DFT results

Task: estimate the DFT-r2SCAN result for a (110)-oriented surface of ZnSe.
Answer: ionisation energy 5.95 eV
Experiment gives the (110) surface of ZnSe (F-43m) an ionisation energy of 6.82 eV ((110) face, photothreshold).